## magnesium dichromate (space group R-3m)
DD-r2SCANH results
excess of the least direct gap over the band gap by DD-r2SCANH: 0.04 eV

## B1 N2 O4 Rb2 Y3 (space group P6_3/mmc)
DD-r2SCANH with spin-orbit coupling results
excess of the least direct gap over the band gap by DD-r2SCANH: 0.09 eV